First-principles data

Calculations on Ag2Li2NaF5 (Imm2) with vdW-DF (remark: doubtful: the cell and its end members may not have kept one structure) yield a mixing enthalpy with respect to Immm Na3Ag2F5 and Immm Li3Ag2F5 of 20.24 meV per atom.